Diffusion of interstitial Mo in α-BeO (path: the lowest for long-range travel within one plane, charge +2) was studied in hybrid DFT (HSE06) (remark: the supercell may bias an open shell's anisotropy; not checked against measurements), where its ∂E<sub>m</sub>/∂ε<sub>biax</sub> in the (001) plane, tensile strain positive equals -61 meV/%, its minimum strain derivative of the migration barrier over orientations, uniaxial stress along [100] (tensile strain positive) equals -70 meV/% and its maximum strain derivative of the migration barrier over orientations, uniaxial stress along [100] (tensile strain positive) equals 41 meV/%.